{"compound": "In2Ga3YN6", "space_group": "P3m1", "method": "DFT (PBEsol)", "hole mass (harmonic mean over directions) [m_e]": 0.362}